First-principles data

Formula & System & Method & Shortest Ag-O distance (center to ligand) [Å] & Longest Ag-O distance (center to ligand) [Å] & O-Ag-O angle [degrees] \\
\hline
gaseous Ag(O2CH)⁻ & doublet, anion of: (formato)silver & ωB97X-D3(BJ) & 2.534 & 2.569 & 52 \\